r2SCAN predicts that Y3Pd2Cu (space group P21/m) has a permittivity at 633 nm (ε1) of -4.8 and a permittivity at 633 nm (ε2) of 14.
r²SCAN+rVV10 gives BaIn2Bi (space group Cmcm) a permittivity at 633 nm (ε1) of 3.8 and a permittivity at 633 nm (ε2) of 15.